Computed values

| Crystal | Symmetry | Functional | Formation energy per atom [eV/atom] |
|---|---|---|---|
| Lu2RhNi3 | R-3m | r2SCAN meta-GGA | -0.57 |
| AlFeNiTi | #216 | OFR2 | -0.55 |
| CsScS2 | P-3m1 | PET-OMat-S+D3(BJ) (machine-learned potential) | -1.81 |
| Au2BaInSn | #119 | DFT (PBEsol) | -0.59 |